Simulation summary

We ran LAK on Mg3Hg [P63/mmc] (r2SCAN structure) and found that its ⟨v$_{F}$⟩ is 9.05 ×10⁵ m/s.

We ran PBEsol ΔSCF on r2SCAN+rVV10 geometries on a surface S atom (bonded to 3 Zn, and to Hf of the adsorbate; 1.7 Å below the adsorbate-free surface's top heavy atom) beside the adsorbed product of the step S-H* + HfCl4 → S-HfCl3* + HCl on zinc-blende ZnS(110), with one H2S for each top Zn, a third of them split into SH and H (coverage = 0.82/nm2) (remark: its lab check passed, but had no case like this; the surface is metastable, as it has a lower form; the product may have lower forms) and found that its S 2p3/2 core ionization energy (relative to the vacuum level of the surface with no adsorbate, calibrated using one experimental peak) is 166.64 eV and its S 2p3/2 binding energy shift relative to the substrate peak is 0.17 eV.

When the gas-phase reaction AuCl(CO) → AuCl + CO is calculated with ωB97M-V//PBE0-D3(BJ) (remark: this method missed its lab check), the BDE at 298 K is 200.0 kJ/mol, the Gibbs free energy of reaction at 298 K and 1 bar is 155 kJ/mol, the Gibbs free energy of reaction at 500 K and 1 bar is 123 kJ/mol and the Gibbs free energy of reaction at 700 K and 1 bar is 92 kJ/mol.

When ZnO (P63mc) with Se on 1.39% of the O sites (5.9×10²⁰ cm⁻³) (periodic array of neutral dopants, at the undoped r2SCAN lattice, no spin-orbit coupling) is calculated with TASK on r2SCAN geometries (remark: not checked against measurements), the number of mobile carriers per dopant in the bands of the host is 0.00.

When a single W adatom on Ru(0001) with Sn in a quarter of its top layer is calculated with transition-state theory on RPBE with PBEsol's prefactor (remark: not checked against measurements; the added element's arrangement is assumed; the prefactor is assumed, and may be tenfold off), the Γ$_{ex}$ per path for adatom exchange with a surface atom at 25 °C is 4.4e-19 s⁻¹, the Γ$_{ex}$ per path for adatom exchange with a surface atom at 100 °C is 6.9e-13 s⁻¹, the Γ$_{ex}$ per path for adatom exchange with a surface atom at 250 °C is 7.9e-06 s⁻¹ and the Γ$_{ex}$ per path for adatom exchange with a surface atom at 400 °C is 0.064 s⁻¹.

When the Σ = 3 asymmetrical [1-10] tilt boundary (22-1)/(001) in b.c.c. molybdenum is calculated with DFT-PBEsol (remark: the same calculation in r2SCAN missed its lab check), the specific grain boundary energy is 1.356 J m⁻².

We ran harmonic transition-state theory on RPBE//rev-vdW-DF2 on the IrCl(CO)* → IrCl* + CO* step on the Si-terminated IrSi(011) surface, indexed with b < a < c and found that its log10 of the forward rate constant in s⁻¹ at 200 °C is 3.8, its log10 of the forward rate constant in s⁻¹ at 300 °C is 5.4, its log10 of the forward rate constant in s⁻¹ at 400 °C is 6.5 and its log10 of the site-normalized backward rate constant in s⁻¹ at unit coverages, 300 °C is 11.2.

We ran r2SCAN with HSE06 band edges + a polaron self-interaction correction on a lanthanum-for-zirconium substitution in monoclinic ZrO$_{2}$ (remark: a charge may not be stable; such peaks were too low in GaN; this method missed its lab check on levels) and found that its PL band maximum ħω_max for radiative capture of a CBM electron in charge state 0 is 3.05 eV.

We ran transition-state theory on rev-vdW-DF2//r2SCAN+rVV10 on the reaction MoO2(acac)* + H2 → MoHO(OH)(acac)* on β-Si3N4(0001) with 6.0 OH and 6.0 NH per nm², carrying the product of O-H* + MoO2(acac)2 → O-MoO2(acac)* + Hacac (A = 1.50 nm², P = 10 Pa) (remark: not checked against measurements; the product can fall back, so it assumes a further step that takes 1 s; the slab has a lower form; with estimated vibrations) and found that its lg(r$_{net}$ / s⁻¹) per site, competing pathways excluded, T = 150 °C is -17.5, its lg(r$_{net}$ / s⁻¹) per site, competing pathways excluded, T = 250 °C is -16.3, its lg(r$_{net}$ / s⁻¹) per site, competing pathways excluded, T = 350 °C is -15.6 and its lg(r$_{net}$ / s⁻¹) per site, competing pathways excluded, T = 450 °C is -15.1.

When fcc Cu(110) roughened by 0.5 monolayer of its own atoms on random lattice sites (mean of 2 samples, 108 Å² surface cell) is calculated with PBEsol + Boltzmann transport (remark: the same calculation in r2SCAN missed its lab check), the diffusivity of surface scattering, 1 - p (0 if perfectly specular) is 0.324, the excess resistivity × film thickness per surface, thick-film limit, mean over current directions is 4.25 μΩ cm nm, the resistivity size-effect coefficient per surface, Δρ × t, thick-film limit, transport along [1-10] is 4.06 μΩ cm nm and the resistivity size-effect coefficient per surface, Δρ × t, thick-film limit, transport along [001] is 4.44 μΩ cm nm.

When an added Cu atom in a-SiOCN (11% H) (net charge 0, mean of per-cell minimum-energy sites) is calculated with PBEsol on r2SCAN geometries (remark: not checked against measurements; the glass is a bond-switching model), the solution energy relative to bulk Cu is 2.11 eV and the solution energy (atomic Cu reference) is -1.96 eV.

We ran r2SCAN on r2SCAN+rVV10 geometries on an N atom (bonded to 2 H and C) of gaseous butylamine (BuNH2) (isolated molecular species) and found that its Q$_{Bader}$ of N (ground state) is -1.18 e and its QTAIM charge of N in the presence of the core hole, including the hole's charge is -1.16 e.

We ran ωB97M-V/SMD//B3LYP-D4 with no outer waters on [Fe(C$_{3}$H$_{2}$O$_{4}$)(OH)(H$_{2}$O)$_{3}$] dissolved in water (octahedral, sextet, ligand bound by 2 carboxyl O; ligand, in any protonation state: malonate) and found that its min. WBI, Fe–O(ligand carboxyl) is 0.32, its highest Fe–O(carboxyl) Wiberg bond order is 0.34, its iron–hydroxo Wiberg bond order (WBO) is 0.60, its smallest Fe–O(water) Wiberg bond index (WBI) is 0.14 and its max Wiberg BO for Fe–aqua bonds is 0.18.

When an aluminum-for-gallium substitution paired with a vacant oxygen site in monoclinic InGaZnO$_{4}$ [P2/m, #10] (Ga and Zn ordered in rows, charge +2, on the O site with 1 Ga at 1.94 Å and 3 In at 2.21 to 2.23 Å, atom: O with 1 Al at 1.73 Å and 2 Zn at 1.99 Å, 1.7 Å from the defect) is calculated with PBEsol ΔSCF on r2SCAN geometries (remark: such values missed their lab check), the O 1s binding energy shift with respect to the corresponding site in the pristine bulk is 0.34 eV and the ΔE$_{B}$(O 1s) relative to the perfect-crystal O site average is 0.43 eV.

We ran r2SCAN+rVV10 on the reaction Al-O + NH3 → Al-NH2 + H-O of one molecule with one Al-O bond in Al$_{2}$O$_{3}$ in non-crystalline form (one bond selected for low E$_{TS}$, r = 1.88 Å, CN(attacked Al) = 5 O, CN(leaving O) = 3 Al, θ(Al–O–Al) = 94° and 131° relative to the bond) (remark: barely checked against measurements; a learned potential made the glass; other bonds change too; probably about 0.2 eV too low, to judge by coupled cluster on molecules; the search is unsure in glasses with a metal; includes the molecule's move from another atom, where it may react more easily; the attacked bond doesn't fully break) and found that its E$_{act}$ with respect to the molecule's most favorable state next to the bond is 1.21 eV.

We ran r2SCAN-D4/SMD//B3LYP-D4 on the aqueous oxidation of the Ge-Si bond of GeH(GeH3)2-SiH3 (a cluster model of SiGe) by HO2⁻ (3 further explicit waters, etchant at 1 mol/L, multistep oxidation) (remark: this method missed its lab check; the vibrations don't confirm a saddle) and found that its relative free energy of TS2 at 25 °C (Ge-Si cleavage, separated reactants taken as zero) is 34.4 kJ/mol.